Computed values

| Formula | Symmetry | System | observed | Theory | Result |
|---|---|---|---|---|---|
| BiRu4Ti2Sc | I4/mmm | - | - | RPBE | adsorption energy of N by RPBE -1.16 eV |
| Ta3U | Fm-3m | - | - | r²SCAN+rVV10 | bulk modulus 171 GPa |
| HgZnSn2P4 | I-4 | - | - | r²SCAN+rVV10 | volume 24 Å³ per atom |
| cubic pyrochlore scandium pyrogermanate | - | - | - | HSE06 hybrid DFT | theoretical least direct gap 5.74 eV; theoretical band gap with spin-orbit coupling 5.63 eV; density 5.23 g/cm³; energy above competing phases 20 meV/atom |
| MgPt4Zn11 | P4/mmm | (101) surface, slab: large | - | RPBE | adsorption energy of C by RPBE 3.61 eV; adsorption energy of O by RPBE -0.39 eV; adsorption energy of C less that of O by RPBE 3.99 eV |
| ZnLi2SiTe2Se2 | Pc | - | - | r²SCAN+rVV10 | density 4.27 g/cm³; energy above competing phases 34 meV/atom; cohesive energy 3.28 eV/atom |
| C15 Mo2Zr | Fd-3m | - | - | r2SCAN meta-GGA | net magnetic moment 0.0 μB per atom |
| Ag14Pt8F | R-3m | - | - | r2SCAN meta-GGA | volume 16 Å³ per atom |
| AlLiSiO4 | I-4 | - | AlLiSiO4 (low eucryptite, trigonal): density = 2.67 g/cm³ (293 K) | r2SCAN meta-GGA | density 2.60 g/cm³; energy above competing phases 48 meV/atom; cohesive energy 6.01 eV/atom |
| PoO(TeO3) | C2/c | - | - | r²SCAN+rVV10 | shear modulus 33 GPa; Young's modulus 80 GPa |
| kyawthuite (bismuth antimonate) | - | - | - | HSE06 hybrid DFT | theoretical band gap 4.3 eV |
| Pt2Ti3C2 | P-3m1 | - | - | r2SCAN meta-GGA | volume 13 Å³ per atom |
| MgPt3In5Te | Fmm2 | (011) surface | - | DFT (PBEsol) | surface energy 0.7 J/m² |
| V2PaSi2C(1 0 3) | I4/mmm | - | - | r2SCAN meta-GGA | surface energy 1.8 J/m² |
| BeAg2SiSe2S2 | Pc | carriers: holes | - | HSE06 with spin-orbit coupling where it matters, averaged at 300 K, over all directions | mean hole mass in HSE06 0.62 mₑ |
| Nb4Ti2N3I2Cl4 | C2/m | - | - | r²SCAN+D4 | theoretical band gap 0.0 eV |